| Formula | Symmetry | Case | Theory | Remark | Result |
|---|---|---|---|---|---|
| WMoSe3Te | No. 156 | -1.2% biaxial strain parallel to (0001) | PBE+D3(BJ) | - | hole effective mass (harmonic mean over directions) 1.321 m0; total energy per atom referenced to zero strain 4.173 meV/atom; ⟨σ_∥⟩ (tension positive) -2.628 GPa |
| MgSn2ZnO4 | P4mm | - | DFT-LDA | - | hole effective mass (harmonic mean over directions) 0.706 m0 |
| MgCd2ZnS4 | P3m1 | - | DFT-LDA | - | hole effective mass (harmonic mean over directions) 0.383 m0 |
| β-Hg2MoO4 | - | - | r2SCAN+D3(BJ) | - | hole effective mass (harmonic mean over directions) 0.878 m0 |
| KNaNiF4 | No. 107 | - | PW91 | - | hole effective mass (harmonic mean over directions) 1.248 m0; highest spin magnetic moment among all atomic sites 1.689 Bohr magnetons |
| La4O3S3 | No. 10 | under 6 GPa pressure | DFT (PBEsol) | doubtful | hole effective mass (harmonic mean over directions) 0.629 m0 |
| K2CaTiO4 | No. 25 | - | DFT (PBEsol) | doubtful: the gap is so narrow that the bands may be inverted | hole effective mass (harmonic mean over directions) 1.906 m0 |
| perovskite LaYO3 | - | - | r2SCAN meta-GGA | doubtful | hole effective mass (harmonic mean over directions) 2.123 m0 |
| GeSb2Se2Te2 | - | sheet, in-plane ε_xx = ε_yy = +1.5% | DFT (PBE) | - | hole effective mass (harmonic mean over directions) 2.883 m0 |
| reidite (ZrSiO4) | No. 88 | +2% biaxial strain parallel to (100) | r2SCAN meta-GGA | - | hole effective mass (harmonic mean over directions) 1.438 m0 |
| Li4PCl | R-3m | +2% biaxial strain in the (0001) plane, other dimensions held | DFT (PBEsol) | doubtful | hole effective mass (harmonic mean over directions) 0.474 m0 |
| Y4AsO4Cl | No. 10 | under uniaxial strain of +1% in the [010] direction | DFT-LDA | - | hole effective mass (harmonic mean over directions) 0.702 m0; total energy per atom referenced to zero strain 0.784 meV/atom; σ_uniaxial (tensile > 0) 1.552 GPa |
| YSi2TaO8 | I-4m2 | - | DFT (PBE) | - | hole effective mass (harmonic mean over directions) 2.529 m0; shear modulus (VRH average) 94.59 GPa; VRH Young's modulus 245.1 GPa; second-order elastic constant C11 372.9 GPa; second-order elastic constant C12 53.06 GPa |
| CdSn5S6 | No. 6 | -0.75% biaxial strain parallel to (010) | rVV10 | - | hole effective mass (harmonic mean over directions) 0.408 m0; total energy per atom referenced to zero strain 0.535 meV/atom; ⟨σ_∥⟩ (tension positive) -0.455 GPa |
| Sb2O3 | P-3m1 | - | PBE+D3(BJ) | - | hole effective mass (harmonic mean over directions) 0.888 m0 |
| In2S3 | I41/amd | -1.5% biaxial strain in the (001) plane | DFT-LDA | - | hole effective mass (harmonic mean over directions) 1.095 m0; total energy per atom referenced to zero strain 2.141 meV/atom; ⟨σ_∥⟩ (tension positive) -0.968 GPa |
| Ti2ZrSnO8 | I-4 | +2.4% uniaxial strain along [001], other dimensions held | DFT (PBEsol) | - | hole effective mass (harmonic mean over directions) 3.017 m0; total energy per atom referenced to zero strain 4.028 meV/atom; σ_uniaxial (tensile > 0) 5.348 GPa |
| CsCl-type CsBr | No. 221 | - | WC | doubtful | hole effective mass (harmonic mean over directions) 1.039 m0 |
| InGaAlAs3 | Pmm2 | +1.5% uniaxial strain along [001] | DFT (PBEsol) | - | hole effective mass (harmonic mean over directions) 0.083 m0 |
| Ti2SnSiO8 | No. 47 | - | r2SCAN meta-GGA | - | hole effective mass (harmonic mean over directions) 1.905 m0 |
| Na2La2Ti3O10 | No. 139 | under 8 GPa pressure | WC | doubtful | hole effective mass (harmonic mean over directions) 1.429 m0 |
| AlB7P8 | No. 44 | - | r2SCAN+rVV10 | - | hole effective mass (harmonic mean over directions) 0.442 m0 |
| Cd3PbSe4 | No. 38 | - | AM05 | doubtful: the gap is so narrow that the bands may be inverted | hole effective mass (harmonic mean over directions) 0.721 m0 |
| Pb5S2SeTe2 | No. 107 | - | DFT (PBE) | - | hole effective mass (harmonic mean over directions) 0.342 m0 |